Simulation summary

| compound | space group | case | method | remark | surface energy [J/m²] | observed |
|---|---|---|---|---|---|---|
| TlGaTe<sub>2</sub> (thallium gallium telluride) | I4/mcm | (100) facet, 12.5 Å thin film | DFT-r2SCAN | - | 0.2 | - |
| cobalt nickel selenide CoNiSe<sub>4</sub> | P2/m | (110) facet, 8.7 Å thin film | DFT-PBEsol | - | 0.5 | - |
| W (tungsten) | Im-3m | (311) facet, 6.7 Å thin film | PET-OMAD-S (machine-learned potential) | - | 4.0 | W (Im-3m): mean surface energy = 2.9 J/m² (crystal-vapour) |
| Co2Cu | P2/m | (001) surface, 6.1 Å film | PET-OMat-S (machine-learned potential) | - | 1.7 | - |
| cadmium magnesium selenide Cd<sub>2</sub>MgSe<sub>3</sub> | I-4m2 | (100) facet, 10.7 Å thin film | PET-OMat-S+D3(BJ) (machine-learned potential) | - | 0.5 | - |
| oP10-chromium tetraboride | - | (010) facet, 8.2 Å thin film | DFT (LDA) | doubtful: it includes the strain energy of another functional's geometry | 4.7 | - |
| niobium tungsten silicide NbWSi<sub>4</sub> | C2/m | (100) facet, 8.0 Å thin film | DFT-PBEsol | - | 2.3 | - |
| Ga3PAs2 | Imm2 | (100) surface, 5.9 Å film | revPBE+D3(BJ) | doubtful: it includes the strain energy of another functional's geometry | 1.0 | - |